We ran transition-state theory on optB88-vdW//r2SCAN+rVV10 on the reaction C6H6N* + H2 → aniline + H* at a full inhibitor layer of aniline (bound by aniline → C6H6N* + H*; 1.4 per nm²) on dried a-SiO2 with strained, exposed Si sites and 1.4 free OH/nm² (1.45 nm² cell, gas at 10 Pa) (remark: r2SCAN+rVV10 missed its lab check on layers' densities and losses; a higher saddle may lie on the way; a lower path may exist; one patch of a glass that a learned potential made; the slab has a lower form) and found that its base-10 logarithm of the per-site net rate in s⁻¹ at 150 °C, assuming no competing reactions is -25.1, its base-10 logarithm of the per-site net rate in s⁻¹ at 250 °C, assuming no competing reactions is -19.7, its base-10 logarithm of the per-site net rate in s⁻¹ at 350 °C, assuming no competing reactions is -16.1 and its base-10 logarithm of the per-site net rate in s⁻¹ at 450 °C, assuming no competing reactions is -13.5.

When the reaction [C4H9S]* + HfCp(NMe2)3 → NMe2* + [C4H9S]Hf(C5H5)(NMe2)2 (HfCp(NMe2)3 = (cyclopentadienyl)tris(dimethylamido)hafnium) at a full inhibitor layer of butanethiol (bound by BuSH → C4H9S* + ½ H2; 6.1 per nm²), less one molecule per cell, on clean W(110) (1.48 nm² cell) is calculated with optB88-vdW//r2SCAN+rVV10 (remark: not checked against measurements; from a constrained structure, not a true saddle; the reference layer relaxed to a lower form), the transition-state level, with the zero of energy at the separated reactants is 7.39 eV and the energy barrier with respect to the adsorbed state is 8.22 eV.

When dicarbonyl(methylcyclopentadienyl)(nitrosyl)molybdenum adsorbed on amorphous WO3 with 4.1 OH/nm² (model of the native oxide on W) (1.46 nm² cell, gas at 10 Pa) is calculated with transition-state theory on HSE06-D3(BJ)//r2SCAN+rVV10 (remark: not checked against measurements; one patch of a glass that a learned potential made), the log10 of the equilibrium fractional coverage of the molecular (non-dissociated) precursor state at 250 °C, ignoring its reactions is -7.6.

We ran transition-state theory on optB88-vdW//r2SCAN+rVV10 on the reaction Hf(NMe2)4 → HfC8H24N4(H)* (in which the surface's O-H bond parts, with what it took from the surface in brackets; Hf(NMe2)4 = tetrakis(dimethylamido)hafnium) on (001)-oriented monoclinic HfO2 with an aminated surface of 3.8 NH2 bridges and 3.8 OH bridges per nm² (1.06 nm² cell, gas at 10 Pa) (remark: r2SCAN+rVV10 missed its lab check on sticking probabilities; crowded by its periodic images; the product can fall back, so it assumes a further step that takes 1 s; the slab has a lower form; with estimated vibrations) and found that its base-10 logarithm of the per-site net rate in s⁻¹ at 150 °C, assuming no competing reactions is 3.7, its base-10 logarithm of the per-site net rate in s⁻¹ at 250 °C, assuming no competing reactions is -0.6, its base-10 logarithm of the per-site net rate in s⁻¹ at 350 °C, assuming no competing reactions is -3.7 and its base-10 logarithm of the per-site net rate in s⁻¹ at 450 °C, assuming no competing reactions is -5.8.

When the reaction C4H10O3P* + H2O → BuPO3H2 + OH* at a full inhibitor layer of butylphosphonic acid (bound by BuPO3H2 + OH* → PC4H10O3* + H2O; 5.4 per nm²) on a-Al2O3 with an OH site density of 7.2 sites/nm² (1.11 nm² cell, gas at 10 Pa) is calculated with transition-state theory on HSE06-D3(BJ)//r2SCAN+rVV10 (remark: r2SCAN+rVV10 missed its lab check on layers' densities and losses; an upper limit; one patch of a glass that a learned potential made; the reference surface relaxed to a lower form; the slab has a lower form), the activation energy for reaction out of the adsorbed state from the Arrhenius equation at 250 °C is 0.96 eV, the log10(k/s⁻¹) from the adsorbed state at 250 °C is 2.0 and the log10 of the reaction probability per surface collision at 250 °C is -11.7.

When the reaction [C4H9S]* + Si(NCO)4 → NCO* + [C4H9S]Si(NCO)3 at a full inhibitor layer of butanethiol (bound by BuSH → C4H9S* + ½ H2; 5.9 per nm²) on clean Mo(110) (1.54 nm² cell) is calculated with r2SCAN+rVV10 (remark: not checked against measurements), the ΔE_r for forming the adsorbed products from the non-interacting reactants is 0.94 eV and the reaction energy from the separated reactants to the separated products is 2.32 eV.

We ran r2SCAN+rVV10 on the reaction Si(OH)(OtBu)3 → C12H27O4Si* + H* (by O-H scission; Si(OH)(OtBu)3 = tris(tert-butoxy)(hydroxy)silane) at a full inhibitor layer of butanethiol (bound by BuSH → C4H9S* + ½ H2; 5.7 per nm²) on clean Ru(0001) (1.57 nm² cell) (remark: not checked against measurements; a surface atom is drawn up, over an unknown barrier; from a constrained structure, not a true saddle) and found that its transition-state level, with the zero of energy at the separated reactants is 6.88 eV, its energy barrier with respect to the adsorbed state is 7.63 eV and its shift of the transition-state energy by the inhibitor, inhibited less uninhibited surface, each at its best site is 8.20 eV.

We ran transition-state theory on r2SCAN+rVV10 on the reaction Al(iBu)3 → AlC8H18* + C4H8* + H* (in which further bonds part too; Al(iBu)3 = triisobutylaluminium) on clean Cu(111) (1.48 nm² cell, gas at 10 Pa) (remark: this method missed its lab check on sticking probabilities; a lower path may exist; other bonds change too) and found that its log10 of the rate constant of the reverse reaction in s⁻¹ at 250 °C is 1.2.

We ran transition-state theory on optB88-vdW//r2SCAN+rVV10 on the reaction [C4H9S]* + GaCl3 → Cl* + [C4H9S]GaCl2 at a full inhibitor layer of butanethiol (bound by BuSH → C4H9S* + ½ H2; 5.6 per nm²), less one molecule per cell, on clean TiN (100) facet (1.78 nm² cell, gas at 10 Pa) (remark: not checked against measurements; from a constrained structure, not a true saddle; the reference layer relaxed to a lower form; the top may be a constrained point on the way into the layer; with estimated vibrations) and found that its activation energy for reaction out of the adsorbed state from the Arrhenius equation at 250 °C is 0.57 eV, its log10(k/s⁻¹) from the adsorbed state at 250 °C is 6.5 and its log10 of the reaction probability per surface collision at 250 °C is -5.0.

We ran optB88-vdW//r2SCAN+rVV10 on tricarbonyl(trimethylenemethane)ruthenium adsorbed on a full inhibitor layer of bis(dimethylamino)dimethylsilane (bound by SiMe2(NMe2)2 → SiC4H12N* + C2H6N*; 1.3 per nm²), less one molecule per cell, on bare C54-TiSi2(001) (1.57 nm² cell) (remark: not checked against measurements; includes a rearrangement of the surface; the adsorbed molecule has taken so much charge that it has all but reacted; the slab has a lower form) and found that its molecular E_ads, negative for exothermic adsorption is -2.88 eV.

We ran transition-state theory on r2SCAN+rVV10 on the reaction N-H* + HfCl4 → N-HfCl3* + HCl at a full inhibitor layer of pinacolborane (bound by HBpin + H* → BC6H12O2* + H2; 1.7 per nm²) on amorphous Si3N4 surface with 4.3 NH2 nm⁻² and 4.3 NH nm⁻² (1.16 nm² cell, gas at 10 Pa) (remark: not checked against measurements; an unconfirmed saddle; its edge-sharing tetrahedra may be unusually reactive; one patch of a glass that a learned potential made; the slab has a lower form; with estimated vibrations) and found that its activation energy for reaction out of the adsorbed state from the Arrhenius equation at 250 °C is 1.26 eV, its base-10 logarithm of the Arrhenius A factor for reaction from the adsorbed precursor state in s⁻¹ at 250 °C is 13.1, its log10(k/s⁻¹) from the adsorbed state at 250 °C is 0.9, its log10 of the rate constant of the reverse reaction in s⁻¹ at 250 °C is 10.3 and its log10 of the reaction probability per surface collision at 250 °C is -1.8.

We ran rev-vdW-DF2//r2SCAN+rVV10 on the reaction [C4H9S]* + CoCp2 → C5H5* + [C4H9S]Co(C5H5) (CoCp2 = bis(cyclopentadienyl)cobalt) at a full inhibitor layer of butanethiol (bound by BuSH → C4H9S* + ½ H2; 6.1 per nm²) on clean Co(0001) (1.47 nm² cell) (remark: not checked against measurements; a structure isn't fully relaxed; an inhibitor lifts off the surface, over an unknown barrier; from a constrained structure, not a true saddle) and found that its transition-state level, with the zero of energy at the separated reactants is 4.43 eV.

We ran r2SCAN+rVV10 on bis(tert-butylimido)bis(dimethylamido)molybdenum adsorbed on disordered RuO2 layer on Ru(0001), with 3.8 OH per nm² (a model of ruthenium's native oxide) (1.57 nm² cell) (remark: includes a change of the surface's moments; one patch of a glass that a learned potential made) and found that its Δμ_z of the cell on adsorption, with z along the outward normal and positive meaning positive end outward is 1.36 e Å, its ΔΦ is -1.56 eV, its zero-point energy correction to the adsorption energy is 0.14 eV and its entropy of adsorption in the harmonic approximation at 250 °C and 1 bar is -306 J/(mol K).